Calculated properties

HSE06 gives Pb3CdS3Se in R3m, rhombohedral a calculated band gap of 1.08 eV.

HSE06 predicts that MnReIr8 in P4/m, tetragonal (spins 120° spiral) has a calculated band gap of 0.00 eV.

HSE06+D3(BJ) gives C12H12F4CuN2 in P-1, triclinic a calculated band gap of 3.24 eV.

HSE06 predicts that TiSn3S7Se in R3m, rhombohedral has a calculated band gap of 1.27 eV.

PBEsol predicts that ordered Cd0.625Zn0.375Se0.75Te0.25 in R3m, rhombohedral has a calculated band gap of 0.00 eV.

HSE06 predicts that TiWPtCu in Pm, monoclinic has a calculated band gap of 0.00 eV.

LDA predicts that HfCoGe in Pnma, orthorhombic (+1.5% uniaxial strain along [010]) has a calculated band gap of 0.00 eV.

HSE06 gives Mg2Sc6O in Fm-3m, cubic (-3.6% biaxial strain in the (001) plane, other dimensions held) a calculated band gap of 0.00 eV.

HISS predicts that HfMo5 in Cmmm, orthorhombic has a calculated band gap of 0.00 eV.

PBEsol+DMFT predicts that Re5Fe in Cmmm, orthorhombic has a calculated band gap of 0.00 eV.

optB88-vdW predicts that monoclinic benzene (C6H6) in P21/c, monoclinic (-1.5% biaxial strain in the (001) plane) has a calculated band gap of 4.35 eV.

r²SCAN-L predicts that CdHg3Mg4S2Se6 in Cm (+1% uniaxial strain along [010]) has a calculated band gap of 0.57 eV.